[r²SCAN] Y1.25Er3.75Si3 (P63/mcm), random alloy: volume = 24 Å³ per atom
[r2SCAN+U] FeB2O4 (P-1, triclinic): volume = 8 Å³ per atom
[r2SCAN+rVV10] Bi1.467As0.533Te3 (R-3m), random alloy: volume = 34 Å³ per atom
[r²SCAN] Co0.5Fe0.5B (Pnma, orthorhombic), configurationally random alloy: volume = 8 Å³ per atom
[r²SCAN] CuW0.625Mo0.375O4 (P-1, triclinic), configurationally random alloy: volume = 11 Å³ per atom
[r²SCAN] YNiSb0.743Bi0.257 (F-43m), random alloy: volume = 21 Å³ per atom
[r²SCAN] Ba2NbO4 (I4/mmm): volume = 16 Å³ per atom
[r2SCAN+rVV10] HgCd2S3 (Cc, monoclinic): volume = 25 Å³ per atom